DFT results

We ran r²SCAN on Cu$_3$In$_2$GaTe$_6$ (Cm, no. 8) and found that its mean atomic volume is 29 Å^3/atom. When Ba$_3$SrAg$_4$Se$_6$ (Cm, no. 8) (-1% biaxial strain in the (100) plane) is calculated with PET-OMat-S (machine-learned potential), the mean atomic volume is 28 Å^3/atom. When Sc$_6$Zn$_2$HgAl$_3$ (Cmmm, no. 65) is calculated with HSE06, the mean atomic volume is 20 Å^3/atom. We ran LDA+U on LiTaO$_2$ (P6$_3$/mmc, no. 194) and found that its mean atomic volume is 9 Å^3/atom.